Computed values

PBE gives the (11-20) surface of SiGe (P3m1) (6.0 Å film, hydrogen-capped) a surface energy γ relative to the bulk crystal and gas-phase H₂ of 0.211 J/m^2.